Calculated properties

tetragonal SrAl₂SnO₆ (P4/mmm) by PBE+U => mean density of states in a window of roughly ±0.2 eV centred on E_F 0.224 states/eV per atom
Sr2CuO3 (Immm), +1.5% uniaxial strain along [010], other dimensions held by PBEsol+U => mean density of states in a window of roughly ±0.2 eV centred on E_F 0.121 states/eV per atom
BaZrTe6 (Amm2), -1.5% biaxial strain in the (001) plane by PBE => mean density of states in a window of roughly ±0.2 eV centred on E_F 0.364 states/eV per atom
CsAgF3 (I4/mcm), -1.2% biaxial strain in the (100) plane by PBE => mean density of states in a window of roughly ±0.2 eV centred on E_F 0.215 states/eV per atom, energy difference ΔE with respect to the unstrained lattice 1.108 meV atom⁻¹, average in-plane stress (σ_xx + σ_yy)/2 (tensile > 0) -0.977 GPa
orthorhombic PtGe₂ (Pnnm) by optB88-vdW => mean density of states in a window of roughly ±0.2 eV centred on E_F 0.365 states/eV per atom
trigonal ZnCdNF (P3m1), pressurized to 5 GPa by PBEsol => mean density of states in a window of roughly ±0.2 eV centred on E_F 0.124 states/eV per atom
Cu3Au-type PdCu₃ by PBEsol => mean density of states in a window of roughly ±0.2 eV centred on E_F 0.383 states/eV per atom, average v_F 6.207 10⁵ m/s
orthorhombic TiCoCu₂Al₂ (Amm2) by r2SCAN => mean density of states in a window of roughly ±0.2 eV centred on E_F 0.489 states/eV per atom
Nb4AsP3 (C2) by r2SCAN (remark: doubtful) => mean density of states in a window of roughly ±0.2 eV centred on E_F 0.108 states/eV per atom
orthorhombic PdNiSi₂ (Pmn2₁), applied [001]–[100] shear of +3.6% by PBE => mean density of states in a window of roughly ±0.2 eV centred on E_F 0.313 states/eV per atom, energy difference ΔE with respect to the unstrained lattice 4.881 meV atom⁻¹, shear stress 3.169 GPa
orthorhombic NbP (Pnma), at the lattice parameters of WP by PBEsol => mean density of states in a window of roughly ±0.2 eV centred on E_F 0.327 states/eV per atom
hcp Mg (P63/mmc) by r2SCAN => mean density of states in a window of roughly ±0.2 eV centred on E_F 0.386 states/eV per atom